DFT results

[PBEsol+U] goethite (HFeO₂), +2% biaxial strain in the (010) plane: hole mass (harmonic mean over directions) = 1.398 m_e, largest spin moment on one atom = 4.167 μB; vs experimental value: unstrained HFeO2 (α (goethite), Pnma): ordered moment = 4 μB (for Fe)